| Compound | System | Functional | Remark | Result |
|---|---|---|---|---|
| CNCO adsorbed on Co(0001) | - | RPBE//rev-vdW-DF2 | the same calculation in rev-vdW-DF2 missed its lab check | formation energy referenced to gas-phase CH4, NH3, H2O and H2 4.78 eV |
| 4-cation-layer free-standing (110) slab of α-PbO2-structured GeO2 (Pbcn) | 4.3 x 5.3 x 4.8 Å reference cell for hkl, uncovered surfaces | r²SCAN+rVV10 | not checked against measurements | separation of cation layers 1 and 2 (layer 1 outermost, mean of the two faces) 3.323 Å; separation of cation layers 2 and 3 (layer 1 outermost, mean of the two faces) 3.329 Å |
| t-HfO2 (112) slab in vacuum (P42/nmc, 8 cation layers) | Miller indices referred to a 3.6 × 3.6 × 5.2 Å cell, under +1.5% biaxial strain, clean surfaces | one-shot HSE06 on r²SCAN+rVV10 orbitals and geometries | not checked against measurements; it may have no barrier to the lower form; only metastable; the k-mesh can miss a band edge | E_vac − E_VBM at the surface with the higher E_vac 7.12 eV; surface ionization potential on the side where the vacuum level lies lower 6.33 eV; E_vac − E_CBM at the surface with the higher vacuum level 2.16 eV; lower-vacuum-level-side electron affinity 1.37 eV; computed band gap (counting any surface states) 5.0 eV |
| a-SiO2 with an OH site density of 4.1 sites/nm² | reaction C4H12NSi* + NH3 → C4H14N2Si + H* at a full inhibitor layer of bis(dimethylamino)dimethylsilane (bound by SiMe2(NMe2)2 + H* → SiC4H12N* + C2H7N; 2.1 per nm²), cell footprint 1.45 nm², gas pressure set to 10 Pa | transition-state theory on rev-vdW-DF2//r²SCAN+rVV10 | r2SCAN+rVV10 missed its lab check on layers' densities and losses; one patch of a glass that a learned potential made; the slab has a lower form | Arrhenius parameter E_a for the rate constant from the adsorbed state at 250 °C 1.06 eV; log10(k/s⁻¹) from the adsorbed state at 250 °C 0.8; log10 of the reverse rate constant in s⁻¹ at 250 °C 5.0; activation energy from the local Arrhenius slope for gaseous product desorption at 250 °C 0.93 eV; common logarithm of k_des in s⁻¹ for the volatile product at 250 °C 9.8; log10 of the reaction probability at 250 °C -12.6 |
| Hf(NEtMe)4 adsorbed on fluorinated monoclinic ZrO2(-111), with 18.0 F per nm² | molecularly adsorbed at 0.75 per nm² | ωB97M-V//r²SCAN+rVV10 | not checked against measurements; partly dissociated, with a bond stretched by over 18%; the surface is metastable, as it has a lower form; a bond of the surface opens | adsorption energy (negative if bound) -1.68 eV |
| heterogeneous reaction Ni(PF3)4(gas) + 2 SiHCl3(gas) + 2 H2(gas) → NiSi2(solid) + 4 PF3(gas) + 6 HCl(gas) | - | r²SCAN+rVV10//rev-vdW-DF2 | this method missed its lab check, putting depositions too far uphill | reaction energy (electronic) 6.29 eV; ΔG at 200 °C with each gas at 1 bar 2.45 eV; ΔG at 300 °C with each gas at 1 bar 1.71 eV; ΔG at 400 °C with each gas at 1 bar 0.98 eV |
| H2 as a molecular interstitial in an amorphous oxide with cation composition In:Zn = 1:1 | Fermi level at the bottom of the conduction band, with H2 gas as the reference state | HISS | a learned potential made the glass; not checked against measurements | SD of ΔE_f over void-adjacent sites (q = 0, no H2 dissociation) 0.10 eV |
| wurtzite AlN with Zn on 16.7% of the cation sites and Ta on 8.33% of the cation sites | stress-free, one quasi-random Al36Zn8Ta4N48 cell, single domain | r²SCAN | the same calculation in r2SCAN+rVV10 missed its lab check | d33 6.2 pm/V; d31 -2.4 pm/V; d15 -2.5 pm/V; substrate-clamped piezoelectric response d33,f along c 4.60 pm/V |